Calculated properties

compound & space group & system & functional & remark & result \\
\hline
Y5Si3 & Fmmm & Ga_{Si} (10-fold site), 1 out of 12 & hybrid DFT (HSE06) & - & N(E) within ~0.4 eV of EF 0.766 states/eV per atom \\
InSb2Te4 & R-3m & free-standing 2D crystal, 1-layer & DFT (r2SCAN) & - & theoretical energy band gap 0.00 eV \\
GaIn7Se6S2 & P3m1 & Ga_{In}× (site 7 of 7), pure-element reservoirs, 48-atom supercell & N12 & doubtful: it includes the strain energy of another functional's geometry & ΔEf -0.26 eV \\
Rh2AgSi & P4/mmm & (110) surface, 8.1 Å film & optB86b-vdW & - & electron work function 5.02 eV \\
Ga2AlFe9 & P-3m1 & - & r²SCAN+rVV10 & - & N(E) within ~0.4 eV of EF 0.441 states/eV per atom; spin polarization P close to the Fermi level -46.14 %; largest atomic spin magnetic moment 2.572 Bohr magnetons; mixing enthalpy with respect to Pm-3m Fe3Ga and Pm-3m Fe3Al 1.477 meV/atom \\
Rh3W & Pmmn & (100) facet, 6.5 Å thick layer & DFT (PBEsol) & - & electron work function 5.24 eV \\
Cu4IrNb & F-43m & Ru_{Cu}, 1 out of 16 & DFT (r2SCAN) & - & energy of substitution 1.07 eV \\
Au3Pd8 & C2/m & (100) facet, 8.5 Å thick layer & DFT-LDA & - & electron work function 5.32 eV \\
Ga2Cs2As2O & C2/m & (110) facet, 3.8 Å thick layer & DFT (r2SCAN) & - & surface energy per unit area 0.28 J/m^2 \\
Mo2W3Nb2 & R-3m & W_{Mo}×, 28-atom supercell & hybrid DFT (HSE06) & - & N(E) within ~0.4 eV of EF 0.372 states/eV per atom \\
Nb2Cu & - & (001) film, about 9 Å thick, with Cr for the outermost Nb & hybrid DFT (HSE06) & doubtful & electron work function 4.27 eV \\
Ge2SbTe4 & C2/m & (110) facet, 7.8 Å thick layer & r²SCAN+SOC & - & N(E) within ~0.2 eV of EF 0.491 states/eV per atom \\
AlFe & Imma & (001) facet, 16.3 Å thick layer & DFT (r2SCAN) & - & mean distance to the closest neighbouring atom 2.472 angstrom; distance between the top and bottom atomic planes of the slab 14.49 angstrom; shortest interatomic contact 2.388 angstrom \\
VTaCu6Te8 & P-4m2 & Te_{Cu}× (site 1 of 3), 32-atom supercell & DFT (r2SCAN) & - & net spin magnetization integrated over the cell 1 Bohr magnetons; largest atomic spin magnetic moment 1.045 Bohr magnetons \\
Ag2RaSiS4 & I222 & - & MS-B86bl & - & E_onset (α = 10 μm⁻¹) 3.302 eV; reflectance at 589 nm 18.85 %; index of refraction at 589 nm 2.534; absorption index k at 589 nm 0.013; index of refraction at 193 nm 2.269; absorption index k at 193 nm 1.417 \\
Sc4Al3N7 & C2/m & Zn substituting for Al (site 1 of 2), 1 in 9 & DFT-LDA & doubtful: it includes the strain energy of another functional's geometry & energy of substitution 3.93 eV \\